- ScAlCO in R-3m: Boltzmann equation in r2SCAN wave-like tunneling fraction of the lattice thermal conductivity at 300 K from the Boltzmann transport equation with r2SCAN 2.00 %, ratio of largest to smallest principal lattice thermal conductivity at 300 K from the phonon Boltzmann equation at the r²SCAN level 1.02, 300 K lattice thermal conductivity (LTC) in the lowest-κ direction from r2SCAN Boltzmann transport calculations 17.19 W/mK, average phonon linewidth-to-frequency ratio at 300 K from the Boltzmann transport equation with r2SCAN 1.70 %, average lattice thermal conductivity at 300 K (r2SCAN) 17.45 W/mK
- La2ZnO4 (lanthanum zinc oxide) in Cmce, #64: r2SCAN ρ_calc 6.88 g/cc, decomposition energy ΔEd (compound minus competing phases) 57 meV atom⁻¹, E_coh per atom 6.00 eV per atom
- NiGeO3 in R-3: r2SCAN frequency of the lowest-lying optical mode 179 cm-1
- BaGa2SiS6 in P1, #1, temperature: 50: HSE06 lattice thermal conductivity along the most conductive direction at 50 K from the Boltzmann transport equation with HSE06 5.53 W/mK, isotopically pure mean κL at 50 K (HSE06, BTE) 5.05 W/mK, four-phonon scattering fraction for heat-carrying phonons at 50 K (BTE, HSE06) 3.0 %, phonon mean-free-path at a normalised accumulated thermal conductivity of 0.5 at 50 K (Peierls–Boltzmann equation, HSE06) 202.1 nm, κL along a at 50 K (HSE06, BTE) 4.85 W/mK, HSE06-BTE κl ∥ b at 50 K 5.32 W/mK
- V3MoO6 in R32: r2SCAN+rVV10 volume per atom 10 A^3/atom
- chalcopyrite CuBS2, temperature: 300, bands: hse06, doping: 19: r2SCAN's bands fitted to HSE06's (with spin-orbit coupling) band gap Eg used in the calculation (HSE06 including spin–orbit interaction, overlap counted as negative) 2.74 eV
- KCuTe2 (potassium copper telluride) in P21/c, #14: r2SCAN volume per atom 33 A^3/atom
- ZrNi2Be3 in P6/mmm: r2SCAN+rVV10, for the best-conducting or the mean polarisation (remark: above a zero of ε1 at 4.23 eV that is too damped to count) lowest plasmon energy ħω_p (highest-conductivity or averaged polarization) 18.37 eV
- Li2PbF6 (lithium lead fluoride) in P-31m, #162: PBE0 electronic contribution to the dielectric constant 2.30, minimum optical phonon frequency at q = 0 146 cm-1, maximum phonon frequency ω_max at Γ (with NAC) 569 cm-1
- VSbO5 in C2/c, #15: Meep, on r2SCAN+rVV10 with the gap of HSE06 extinction ratio of the wire grid at 365 nm 0.0 dB, wire grid polarizer transmission (365 nm) 96 %
- YSbO4 in P4/nbm, #125: r2SCAN ρ_calc 6.11 g/cc, E_coh per atom 5.55 eV per atom
- SrCdGa intermetallic in C2/m, #12: r2SCAN ρph(300 K) along the best-conducting direction (r2SCAN) 30.89 uOhm cm